r2SCAN meta-GGA run on KRbSn2O3 (R-3m), neutral Sn vacancy, 28-atom cell, from the pure elements (remark: doubtful: it includes the strain energy of another functional's geometry) finished: defect formation energy = 4.51 eV
GGA-PBEsol run on HfSn2 (P6222), (0001) surface, 7.7 Å film finished: electron work function = 4.11 eV
DFT-LDA run on ZrTiSi2 (Pmn21) (remark: doubtful: it includes the strain energy of another functional's geometry) finished: E_form = -0.91 eV atom⁻¹
GGA-PBE run on Sc4InN5 (C2/m), O substituting for N (next to 6 Sc), 1 in 15 (remark: doubtful: it includes the strain energy of another functional's geometry) finished: substitution energy = -2.70 eV
GGA-PBEsol run on ScGaAl₂N₄ (P4̄2m) finished: lattice parameter a = 4.511 angstrom, unit cell dimension c = 4.563 angstrom
DFT-LDA run on Ni₃Fe(100) surface (I4/mmm), 7.0 Å slab (remark: doubtful: it includes the strain energy of another functional's geometry) finished: surface formation energy = 2.92 J/m²
GGA-PBE run on SnGe₇ (I4̄2m), As on the Sn site (As(Sn)), 1/4 substitution finished: calculated electronic gap between occupied and empty levels = 0.000 eV
DFT-LDA run on SnSb₂Te₄, ultrathin sheet finished: valence band maximum below the vacuum level = 5.06 eV
r2SCAN meta-GGA run on CdSb(001) surface (Pbca), 4.4 Å slab (remark: doubtful: it includes the strain energy of another functional's geometry) finished: surface formation energy = 0.36 J/m²
DFT-LDA run on cuprite-type Ag2O (Pn-3m), (111) surface, 10.7 Å film finished: electron affinity (EA) = 4.83 eV
PET-OMAD-S+D3(BJ) (machine-learned potential) run on Sn₄S₃Se₅ (Pm) (remark: without LO-TO splitting) finished: highest optical phonon frequency at Γ = 299 1/cm
GGA-PBEsol run on Y₃ThN₄ (Pm3̄m) finished: density of states within about 0.4 eV of the Fermi energy = 0.177 states/eV per atom, G_VRH = 112.7 GPa, isotropic Young's modulus in the Voigt–Reuss–Hill (VRH) scheme = 279.3 GPa, Γ-point frequency of the computational cell's topmost phonon branch = 400.9 1/cm, ΔE_mix vs. Fm3̄m ThN and Fm3̄m YN = 1.133 meV per atom, Poisson's ratio (Voigt–Reuss–Hill average) = 0.239
r2SCAN meta-GGA run on InGaAsP (Pmm2), neutral Ga-on-As antisite (Ga(As)) (next to 4 Ga), pure-element reservoirs, 24-atom supercell finished: defect formation energy = 2.34 eV
GGA-PBEsol run on half-Heusler TiPtGe (F-43m), (110) surface, 8.4 Å film finished: electron affinity (EA) = 4.25 eV
RPBE run on MnAl₂O₄ spinel, neutral missing Mn atom (V(Mn)), pure-element reservoirs, 28-atom supercell (remark: doubtful: it includes the strain energy of another functional's geometry) finished: defect formation energy = 3.91 eV
r2SCAN+D3(BJ) run on InGaSSe (R3m), sheet, 3 layers (remark: doubtful) finished: electron affinity (EA) = 3.91 eV
GGA-PBEsol run on YAgTe₂(100) surface (P4̄2₁m), 10.4 Å slab finished: average nearest-neighbour interatomic distance = 2.798 angstrom, vertical distance between the film's topmost and bottommost nuclei = 10.44 angstrom, separation of the closest pair of atoms = 2.681 angstrom
PBEsol+D3(BJ) run on InAlPSb (Pm) (remark: doubtful: it includes the strain energy of another functional's geometry) finished: E_form = -0.08 eV atom⁻¹
PET-MAD-S 1.6 (machine-learned potential) run on InGaAlP₃(112̄0) surface (P3m1), 4.0 Å slab finished: surface formation energy = 0.66 J/m²
GGA-PBE run on Al₄P₂AsSb(010) surface (Cm), 10.1 Å slab finished: valence band maximum below the vacuum level = 5.22 eV
PBE+D3(BJ) run on Sb₄S₃Se₃ (Pmc2₁) finished: E_form = -0.32 eV atom⁻¹
optB88-vdW run on WMoS₄ (Pmma), ultrathin sheet, 1-layer-thick film finished: valence band maximum below the vacuum level = 6.08 eV
GGA-PBEsol run on GaAl₃As₄ (Cc) (remark: doubtful) finished: CBM effective mass = 0.10 m0
DFT-LDA run on Sb₂Se₂Te, Si on the Sb site (Si(Sb)) (next to 6 Se) in a sheet, in-plane strain ε_xx = ε_yy = -1.6%, 25% Si (remark: doubtful) finished: electron work function = 5.22 eV